Within transition-state theory on HSE06-D3(BJ)//r²SCAN+rVV10, the reaction O-H* + Mo(NMe2)4 → O-Mo(NMe2)3* + HNMe2 (Mo(NMe2)4 = tetrakis(dimethylamido)molybdenum) on hydroxylated m-ZrO$_{2}$($\bar{1}$11) with 4.5 bridging OH/nm² (lateral cell area 1.33 nm², under 10 Pa of gas) (remark: r2SCAN+rVV10 missed its lab check on sticking probabilities; a lower path may exist; its electronic state is in doubt) is found to have a log10 of the reaction probability per collision (250 °C) of -0.8.